Compound & Symmetry & Theory & Result \\
\hline
YBiGeO$_{5}$ & Pbca & the study of doping limits (r2SCAN, against HSE06's band edges) & VBM-referenced Fermi energy at the hole-doping limit 1.06 eV \\
Zn$_{7}$PdHf$_{8}$F$_{48}$ & R$\bar{3}$ & PBE0 & E$_{f}$ -3.38 eV per atom \\
Mn$_{5}$Co$_{3}$ & Im$\bar{3}$m & r2SCAN & average energy of a set of vacancies 2.01 eV \\
CaAl$_{2}$O$_{4}$ (monocalcium aluminate) & P2$_{1}$/m & HSE06 & calculated bandgap energy 6.97 eV \\